Computed values

PBEsol+DMFT gives VO2 [Fmm2, No. 42] (in the TaO2 lattice) a largest lasting moment of a d shell in the paramagnet of 0.585 μB, a largest instantaneous moment of a d shell of 1.626 μB and a mass enhancement of the quasiparticles of 1.998.